DFT results

Q: What does DFT (LDA) give for iron(II) oxide (FeO) (P4_2/mmc) (remark: not the ground state)?
A: The magnetization M is 1.17 μB/atom.

Q: What does DFT-PBEsol give for a slab cut parallel to the (110) plane of titanium aluminide (TiAl) (about 8 Å thick ({100} on the underlying cubic axes), with Hg for the outermost Al)?
A: The magnetization M is 0.05 μB/atom.

Task: estimate the DFT (LDA) result for the (100) surface of CoPd3Ni2 (C2/m) (12.8 Å film).
Answer: magnetization M 0.72 μB/atom

Task: estimate the DFT (LDA) result for a two-dimensional (2D) nanosheet of chromium(III) chloride (CrCl3) (C2/m) (1 layer).
Answer: magnetization M 0.75 μB/atom

Task: estimate the DFT-PBE result for the (101) L10-ordered GaMn surface (8.7 Å film).
Answer: magnetization M 1.39 μB/atom

Task: estimate the DFT-PBE result for CdCoTe2 (cadmium cobalt telluride) (R3m) (remark: not the ground state).
Answer: magnetization M 0.46 μB/atom

Q: What does LDA (VWN) give for the (110) surface of FeCu (P4/mmm) (3.5 Å film)?
A: The magnetization M is 1.42 μB/atom.

Task: estimate the DFT-r2SCAN result for the (110) intermetallic RuFe2Ni surface (P4/mmm) (6.3 Å film).
Answer: magnetization M 2.04 μB/atom

Task: estimate the DFT-PBEsol result for a slab cut parallel to the (001) plane of ordered Mg0.5Zn0.5O (about 11 Å thick, with Mn for the outermost Zn).
Answer: magnetization M 0.49 μB/atom

Task: estimate the DFT-PBE result for HfMoReSe8W (Pmm2).
Answer: magnetization M 0.01 μB/atom

Q: What does LDA (VWN) give for the (0001) hcp cobalt surface (15.9 Å film)?
A: The magnetization M is 1.58 μB/atom.

Task: estimate the DFT-PBE result for the (111) intermetallic VPt3 surface (Pm-3m) (8.9 Å film).
Answer: magnetization M 0.21 μB/atom

Task: estimate the optB88-vdW result for MnFe3 (Cmmm).
Answer: magnetization M 1.83 μB/atom

Task: estimate the DFT-PBEsol result for the (0001) facet of LiFe6Ge4 (lithium iron germanide) (R-3m) (19.1 Å film) (remark: doubtful).
Answer: magnetization M 0.94 μB/atom

Q: What does DFT-PBEsol give for intermetallic Ni8MgMn3Sn4 (Pm-3m)?
A: The magnetization M is 0.75 μB/atom.

Task: estimate the DFT-PBEsol result for the (111) surface of Co3Au (Pm-3m) (4.2 Å film).
Answer: magnetization M 1.38 μB/atom

Q: What does DFT-HSE06 give for a two-dimensional (2D) nanosheet of SbSe2Te2V?
A: The magnetization M is 0.22 μB/atom.

Task: estimate the DFT-PBEsol result for CaMn2Se4 (calcium manganese selenide) (Fd-3m) (remark: not the ground state).
Answer: magnetization M 1.14 μB/atom

Q: What does PBE+U give for Ca2CrReO6 (calcium chromium rhenium oxide) (Fm-3m) (remark: doubtful)?
A: The magnetization M is 0.10 μB/atom.

Task: estimate the revPBE result for the (010) Mn3S2Se surface (Immm) (9.8 Å film).
Answer: magnetization M 1.90 μB/atom

Task: estimate the DFT-r2SCAN result for LiCrF4 (P2/m).
Answer: magnetization M 0.50 μB/atom

Task: estimate the DFT-PBEsol result for the (110) Heusler compound CrRu2Si surface (4.1 Å film) (remark: not the ground state).
Answer: magnetization M 0.41 μB/atom

Task: estimate the DFT-r2SCAN result for the (110) B2 CoTi surface (Pm-3m) (4.2 Å film) (remark: doubtful).
Answer: magnetization M 0.03 μB/atom

Q: What does DFT-PBEsol give for WTiV2O8 (tungsten titanium vanadium oxide) (Pm)?
A: The magnetization M is 0.26 μB/atom.

Task: estimate the DFT (LDA) result for the (11-20) NiAs-type chromium monotelluride surface (8.1 Å film).
Answer: magnetization M 1.68 μB/atom

Task: estimate the DFT-PBEsol result for the (0001) ilmenite-type MnNiO3 surface (4.6 Å film) (remark: not the ground state; doubtful).
Answer: magnetization M 1.00 μB/atom

Q: What does DFT-PBEsol give for the (110) NaCl-type gadolinium monosulfide surface (9.8 Å film) (remark: not the ground state)?
A: The magnetization M is 3.50 μB/atom.

Q: What does DFT-PBE give for the (11-20) facet of AuCrS2 (gold chromium sulfide) (R-3m) (3.6 Å film)?
A: The magnetization M is 0.75 μB/atom.

Q: What does DFT-PBE give for the (111) alpha-iron surface (14.6 Å film)?
A: The magnetization M is 2.20 μB/atom.

Q: What does DFT-PBE give for intermetallic CoFe (Imma)?
A: The magnetization M is 2.23 μB/atom.
When CoFe (CsCl type (B2), Pm-3m) is measured, the saturation moment per atom is 2.35 μB (atomically ordered).

Q: What does RPBE give for Ba4AlFeNb2O12 (Amm2)?
A: The magnetization M is 0.25 μB/atom.

Q: What does DFT-PBE give for a slab cut parallel to the (001) plane of gold (Au) (about 10 Å thick, with Fe for the outermost Au)?
A: The magnetization M is 1.26 μB/atom.